{"formula": "Sc4Nb4Sn3Ge", "sg": "I4mm", "xc": "DFT-PBEsol", "formation energy [eV atom⁻¹]": -0.5}
{"formula": "As3SSc4", "sg": "No. 65", "xc": "LAK", "remark": "doubtful: it includes the strain energy of another functional's geometry", "formation energy [eV atom⁻¹]": -1.6}
{"formula": "LiAgS", "sg": "F-43m", "xc": "RPA@r2SCAN", "formation energy [eV atom⁻¹]": -0.8}
{"formula": "GaPd2Zr", "sg": "No. 194", "xc": "r2SCAN+D3(BJ)-ATM", "formation energy [eV atom⁻¹]": -0.8}
{"formula": "NbAg4", "sg": "I4/m", "xc": "optB88-vdW", "remark": "doubtful: it includes the strain energy of another functional's geometry", "formation energy [eV atom⁻¹]": 0.3}
{"formula": "BrCaO6Tl", "sg": "No. 149", "xc": "r2SCAN+D3(BJ)-ATM", "formation energy [eV atom⁻¹]": -0.7}
{"formula": "ordered Cd0.8Mg0.2Te", "sg": "No. 44", "xc": "PET-MAD-S 1.6 (machine-learned potential)", "formation energy [eV atom⁻¹]": -0.7}
{"formula": "Cd3Hg2S7Zn2", "sg": "No. 160", "xc": "PET-OMat-S (machine-learned potential)", "formation energy [eV atom⁻¹]": -0.5}
{"formula": "Au3Mn2Nb3Ti3Zr", "sg": "No. 35", "xc": "DFT (r2SCAN)", "formation energy [eV atom⁻¹]": -0.2}
{"formula": "ordered In0.75Ga0.25Bi", "sg": "No. 121", "xc": "DFT (r2SCAN)", "formation energy [eV atom⁻¹]": -0.1}
{"formula": "Co2RhNi3Mg6", "sg": "Immm", "xc": "SevenNet-l3i5 (machine-learned potential)", "formation energy [eV atom⁻¹]": -0.1}
{"formula": "GeNbTi", "sg": "No. 25", "xc": "DFT-PBEsol", "formation energy [eV atom⁻¹]": -0.6}
{"formula": "Ca6S5", "sg": "No. 12", "xc": "PET-MAD-S 1.6+D3(BJ) (machine-learned potential)", "formation energy [eV atom⁻¹]": -2.3}
{"formula": "LaMg", "sg": "No. 63", "xc": "MACE-MPA-0 (machine-learned potential)", "remark": "doubtful: it relaxed to a cell whose proportions differ from the given one's by over 8%", "formation energy [eV atom⁻¹]": 0.0, "measured": "LaMg (β-brass type, Pm-3m): formation enthalpy = -24.3 kJ/mol, or -0.126 eV/atom (292 K)"}
{"formula": "CuYZn5", "sg": "No. 123", "xc": "PET-OMat-S (machine-learned potential)", "formation energy [eV atom⁻¹]": -0.2}
{"formula": "LaPdSiN", "sg": "P4/nmm", "xc": "DFT-PBEsol", "formation energy [eV atom⁻¹]": -1.2}